First-principles data

Calculations on the reaction O-H* + AlMe2(OiPr) → O-AlMe2* + iPrOH (AlMe2(OiPr) = isopropoxodimethylaluminium) at a full inhibitor layer of bis(dimethylamino)dimethylsilane (bound by SiMe2(NMe2)2 + H* → SiC4H12N* + C2H7N; 2.1 per nm²), less one molecule per cell, on non-crystalline SiO2 with 4.1 surface OH groups per square nanometer (1.45 nm² supercell, gas pressure 10 Pa) with transition-state theory on HSE06-D3(BJ)//r2SCAN+rVV10 (remark: not checked against measurements; one patch of a glass that a learned potential made; the reference layer relaxed to a lower form; the slab has a lower form; with estimated vibrations) yield an Arrhenius activation energy at 250 °C, relative to the adsorbed state of 0.70 eV, a log10(k/s⁻¹) from the adsorbed state at 250 °C of 6.3, a log10 of the back-reaction rate constant in s⁻¹ at 250 °C of 5.4, an Arrhenius activation energy for product desorption into the gas phase at 250 °C of 1.29 eV, a log10 of the first-order rate constant for desorption of the gaseous product in s⁻¹ at 250 °C of 4.5 and a log10 of the reactive uptake coefficient at 250 °C of 0.0. Calculations on the reaction [C6H5N]H* + Ru(EtCp)2 → [C6H5N]Ru(EtCp)* + EtCpH (Ru(EtCp)2 = bis(ethylcyclopentadienyl)ruthenium) at a full inhibitor layer of aniline (bound by aniline + OH* → C6H6N* + H2O; 4.5 per nm²), less one molecule per cell, on non-crystalline Al2O3 with 7.2 surface OH groups per square nanometer (1.11 nm² supercell, gas pressure 10 Pa) with transition-state theory on optB88-vdW//r2SCAN+rVV10 (remark: not checked against measurements; a higher saddle may lie on the way; crowded by its periodic images; one patch of a glass that a learned potential made; the slab has a lower form; with estimated vibrations) yield an Arrhenius activation energy at 250 °C, relative to the adsorbed state of 3.71 eV and a log10(k/s⁻¹) from the adsorbed state at 250 °C of -23.9. Calculations on the reaction Ru(EtCp)* + H2 → RuH(EtCp)* + H* (with that H on an atom that held the fragment) on amorphous WO3 with 4.1 OH per nm² (a model of tungsten's native oxide), carrying the product of O-H* + Ru(EtCp)2 → O-Ru(EtCp)* + EtCpH (1.46 nm² supercell, gas pressure 10 Pa) with transition-state theory on HSE06-D3(BJ)//r2SCAN+rVV10 (remark: not checked against measurements; its electronic state is in doubt; may be too low, as electrons probably enter the slab's coarsely sampled conduction band; one patch of a glass that a learned potential made) yield an Arrhenius activation energy at 250 °C, relative to the adsorbed state of 1.40 eV, a log10(k/s⁻¹) from the adsorbed state at 250 °C of -0.4, a log10 of the back-reaction rate constant in s⁻¹ at 250 °C of 7.3 and a log10 of the forward rate per site in s⁻¹ at 250 °C, ignoring the reverse reaction of -7.1. Calculations on the reaction [C5H7O2]* + HfCp(NMe2)3 → NMe2* + [C5H7O2]Hf(C5H5)(NMe2)2 (HfCp(NMe2)3 = (cyclopentadienyl)tris(dimethylamido)hafnium) at a full inhibitor layer of acetylacetone (enol) (bound by Hacac + NH2* → C5H7O2* + NH3; 3.4 per nm²) on amorphous Si3N4 with 4.3 NH2 and 4.3 NH per nm² (1.16 nm² cell, gas at 10 Pa) with transition-state theory on HSE06-D3(BJ)//r2SCAN+rVV10 (remark: not checked against measurements; a structure isn't fully relaxed; from a constrained structure, not a true saddle; its edge-sharing tetrahedra may be unusually reactive; one patch of a glass that a learned potential made; other bonds change too; the slab has a lower form; with estimated vibrations) yield an Arrhenius activation energy at 250 °C, relative to the adsorbed state of 5.49 eV, a log10(k/s⁻¹) from the adsorbed state at 250 °C of -39.8 and a log10 of the reactive uptake coefficient at 250 °C of -55.3.